Computed values

- ClLaO4Sb2 (space group P4/mmm): r²SCAN B_0 77 GPa
- PtS7Sn3Te (space group R3m): MACE-MPA-0 (machine-learned potential) B_0 38 GPa